According to r²SCAN+rVV10, La5Sn3C in P63/mcm, No. 193 has a largest atomic moment of 0.08 μB, a magnetisation of 0.04 T and a size of the spin polarisation at Fermi level of 45 %.
According to DFT (r2SCAN), TiWC2 in P63/mmc, No. 194 has an energy of formation of -0.38 eV/atom.
At the PBEsol, quasi-harmonic to first order level, BeB2 in Cmcm, No. 63 shows a mean linear thermal expansion at 300 K by PBEsol of 5.2 10⁻⁶/K, a mean linear thermal expansion from 300 to 1000 K by PBEsol of 8.4 10⁻⁶/K and a mean Grüneisen parameter at 300 K by PBEsol of 0.89.
According to DFT (r2SCAN), Sm2Hf2O7 in Fd-3m has a volume of 13.5 Å³/atom.